First-principles data

* CF₂/wurtzite ZnO(10-10) adsorption system, fluorinated surface with 11.9 fluorine atoms/nm², coverage 0.75 per nm², intact: HSE06-D3//r²SCAN+rVV10 (remark: not checked against measurements; the surface is metastable, as it has a lower form; at best metastable, as a reacted form is lower in r2SCAN+rVV10; a bond of the surface opens) adsorption energy (negative if bound) -1.73 eV
* SiH3N(CH3)2 adsorbed on Si/Ti-terminated C54-TiSi2(131) (axes a < b < c): rev-vdW-DF2 (remark: this method missed its lab check; some starts fell apart, so it may be short-lived) adsorption energy (negative if bound) -1.84 eV, formation energy (against CH4(g), NH3(g), SiH4(g) and H2(g)) -0.22 eV
* SiF₂ adsorbed on the Si-terminated (112) surface of tetragonal MoSi₂: RPBE//rev-vdW-DF2 (remark: the same calculation in rev-vdW-DF2 missed its lab check) adsorption energy (negative if bound) -1.33 eV, formation energy (against HF(g), SiH4(g) and H2(g)) -2.22 eV
* SiHBr₃ adsorbate on Mo₃Si(110), Si-terminated: rev-vdW-DF2 (remark: this method missed its lab check; some starts fell apart, so it may be short-lived) adsorption energy (negative if bound) -0.61 eV, formation energy (against HBr(g), SiH4(g) and H2(g)) -2.90 eV
* cyclo-C(CHCH₂)CHCHCHCHCH_ads at the Ru(10-15) surface: rev-vdW-DF2 (remark: this method missed its lab check) adsorption energy (negative if bound) -3.92 eV, formation energy (against CH4(g) and H2(g)) 4.99 eV
* Hf(MeCp)2Me(OMe) adsorbed on amorphous HfO2 with 6.7 OH per nm², coverage 0.42 per nm², intact: ωB97M-V//r²SCAN+rVV10 (remark: not checked against measurements; one small patch, and a learned potential made the glass) adsorption energy (negative if bound) -1.64 eV
* Zr(NMe2)4 adsorbed on bare anatase TiO2(101), coverage 0.52 per nm², intact: r²SCAN+rVV10 (remark: not checked against measurements; partly dissociated, with a bond stretched by over 18%) adsorption energy (negative if bound) -3.77 eV
* ZnEt2 adsorbed on hydroxylated monoclinic ZrO2(-111), with 4.5 bridging OH per nm², coverage 0.75 per nm², intact: RPA@PBEsol//r²SCAN+rVV10 (remark: not checked against measurements; a bond of the surface opens) adsorption energy (negative if bound) -1.23 eV
* HCl on TiN(111) with the next N layer replaced by a full layer of F, coverage 1.08 per nm², intact: vdW-DF2 (remark: not checked against measurements; an idealized termination) adsorption energy (negative if bound) -0.15 eV
* atomic O adsorbed on bare α-Al₂O₃(0001), coverage 0.73 per nm²: HSE06-D3//r²SCAN+rVV10 (remark: not checked against measurements) adsorption energy (negative if bound) -1.78 eV, adsorption energy (against half a free O2 molecule) 0.94 eV
* HF on 4H-SiC(0001) terminated by one OH group per surface Si atom, coverage 1.02 per nm², intact: RPBE-D3//r²SCAN+rVV10 (remark: not checked against measurements; an idealized termination) adsorption energy (negative if bound) -0.36 eV
* AlMe3 adsorbed on α-cristobalite SiO2(101) with 4.9 F per nm², coverage 0.61 per nm², intact: HSE06-D3//r²SCAN+rVV10 (remark: not checked against measurements; counts from the monomer, though the vapour can be largely dimers) adsorption energy (negative if bound) -0.53 eV
* thiophene adsorbed on Si(100)-(2×1), with one Cl on each dimer atom, coverage 0.85 per nm², intact: rev-vdW-DF2//r²SCAN+rVV10 (remark: not checked against measurements) adsorption energy (negative if bound) -0.25 eV
* atomic H adsorbed on bare zinc-blende ZnS(110), coverage 0.82 per nm²: HSE06-D3//r²SCAN+rVV10 (remark: the same calculation in r2SCAN+rVV10 missed its lab check; a bond of the surface opens) adsorption energy (negative if bound) -0.57 eV, adsorption energy (against half a free H2 molecule) 1.70 eV
* MoOCl4 adsorbed on a free monolayer of MoS2, coverage 0.72 per nm², intact: RPBE-D3//r²SCAN+rVV10 (remark: not checked against measurements; the gap nearly closes, so it's sensitive to the cell and method) adsorption energy (negative if bound) -0.64 eV
* AlH3(NMe3) adsorbed on bare NiAl(110), coverage 1.08 per nm², intact: r²SCAN+rVV10 (remark: this method missed its lab check) adsorption energy (negative if bound) -2.31 eV
* SiHCl₃ on amorphous Si₃N₄ (4.3 NH₂ and 4.3 NH per nm²), coverage 0.86 per nm², intact: RPBE-D3//r²SCAN+rVV10 (remark: not checked against measurements; one small patch, and a learned potential made the glass; the surface is metastable, as it has a lower form) adsorption energy (negative if bound) -0.73 eV
* AlCl₃ bound to hydroxylated bixbyite-phase Y₂O₃(111), areal density of bridging OH 3.1/nm², coverage 0.52 per nm², intact: RPA@PBEsol//r²SCAN+rVV10 (remark: not checked against measurements; counts from the monomer, though the vapour can be largely dimers) adsorption energy (negative if bound) -3.84 eV
* TiBr₄/Ge(100) adsorption system, bare p(2×2) substrate with buckled dimers, coverage 0.78 per nm², intact: r²SCAN+rVV10 (remark: this method missed its lab check) adsorption energy (negative if bound) -1.45 eV
* BCl₃ on substrate-free graphene, coverage 0.77 per nm², intact: rev-vdW-DF2//r²SCAN+rVV10 (remark: not checked against measurements) adsorption energy (negative if bound) -0.37 eV
* EtOH adsorbed on bare Cu(100), coverage 0.99 per nm², intact: rev-vdW-DF2 (remark: the same calculation in r2SCAN+rVV10 missed its lab check) adsorption energy (negative if bound) -0.55 eV
* CH₃CHCH₂ adspecies on the Si-terminated (011) surface of PtSi (cell axes b < a < c): optB88-vdW//rev-vdW-DF2 (remark: the same calculation in rev-vdW-DF2 missed its lab check) adsorption energy (negative if bound) -1.71 eV, formation energy (against CH4(g) and H2(g)) 1.09 eV
* acetic acid adsorbed on bare Si0.5Ge0.5(100), with buckled dimers (p(2×2)), coverage 0.82 per nm², intact: ωB97M-V//r²SCAN+rVV10 (remark: the same calculation in r2SCAN+rVV10 missed its lab check; one random arrangement of the alloy) adsorption energy (negative if bound) -1.44 eV
* adsorbed ZrCl₄ on β-Ga₂O₃(010) after fluorination to 2.9 terminal plus 8.7 bridging F per nm², coverage 0.73 per nm², intact: HSE06-D3//r²SCAN+rVV10 (remark: not checked against measurements; the surface is metastable, as it has a lower form; a bond of the surface opens) adsorption energy (negative if bound) -2.19 eV
* atomic H adsorbed on GaAs(110), with one OH on each top Ga and one H on each top As, coverage 0.74 per nm²: ωB97M-V//r²SCAN+rVV10 (remark: not checked against measurements; the surface is metastable, as it has a lower form; at best metastable, as a reacted form is lower in r2SCAN+rVV10; a bond of the surface opens) adsorption energy (negative if bound) -0.52 eV, adsorption energy (against half a free H2 molecule) 1.83 eV
* adsorbed H₂ on bare Mo(110), coverage 0.89 per nm², intact: r²SCAN+rVV10 (remark: this method missed its lab check; at best metastable, as a reacted form is lower in r2SCAN+rVV10) adsorption energy (negative if bound) -0.50 eV
* RuCp2 adsorbed on bare GaN(10-10), coverage 1.01 per nm², intact: HSE06-D3//r²SCAN+rVV10 (remark: not checked against measurements; partly dissociated, with a bond stretched by over 18%) adsorption energy (negative if bound) -1.87 eV
* SiCl₃N(C(CH₃)(NCH(CH₃)₂))(CH(CH₃)₂)* on Co/Si-terminated CoSi₂(110): rev-vdW-DF2 (remark: this method missed its lab check; a lower, chelated state may have been missed) adsorption energy (negative if bound) -0.45 eV, formation energy (against CH4(g), NH3(g), SiH4(g), HCl(g) and H2(g)) 3.27 eV
* acetone adsorbed on amorphous Si2N2O with 1.7 NH2, 3.4 OH and 3.4 NH per nm², coverage 0.85 per nm², intact: rev-vdW-DF2//r²SCAN+rVV10 (remark: not checked against measurements; one small patch, and a learned potential made the glass; the surface is metastable, as it has a lower form) adsorption energy (negative if bound) -0.95 eV
* SiCl₃N(CH₃)₂ adsorbate on NiSi₂(111), Si-terminated: r²SCAN+rVV10//rev-vdW-DF2 (remark: the same calculation in rev-vdW-DF2 missed its lab check) adsorption energy (negative if bound) -0.63 eV, formation energy (against CH4(g), NH3(g), SiH4(g), HCl(g) and H2(g)) -1.64 eV
* TaCl5 adsorbed on θ-TaN(0001), with a full layer of NH in the places of the next N, coverage 1.12 per nm², intact: r²SCAN+rVV10 (remark: not checked against measurements; an idealized termination) adsorption energy (negative if bound) -0.84 eV
* CH2NH adsorbed on Si/Ti-terminated Ti5Si3(0001): optB88-vdW//rev-vdW-DF2 (remark: the same calculation in rev-vdW-DF2 missed its lab check; the program warned about an electronic state) adsorption energy (negative if bound) -2.73 eV, formation energy (against CH4(g), NH3(g) and H2(g)) -0.39 eV